Simulation summary

According to DFT (PBE), N substituting for O in RbLaO2 [R-3m] (1 in 14) (remark: doubtful) has a largest local magnetic moment (spin contribution) of 0.518 Bohr magnetons.
At the DFT (PBE) level, a bismuth substitutional on magnesium (Bi(Mg)) in ordered Mg2Si0.25Ge0.75 [Pm-3m, #221] (1 in 16) shows an a-axis lattice constant of 6.465 angstrom, a mean dopant-site bond length (CN = 4) of 2.909 angstrom and a relative variation of the volume per atom of 3.200 %.
At the DFT (PBEsol) level, a neutral Mn-on-P antisite in MnP [Pnma] (32-atom cell, P-rich) (remark: doubtful) shows a formation energy E_f of 4.29 eV.
At the SevenNet-0 (machine-learned potential) level, a sulfur substitutional on carbon (S(C)) (site 1 of 3) in Ti6C5N [C2/m, #12] (1 in 15) shows a substitution energy of -1.06 eV.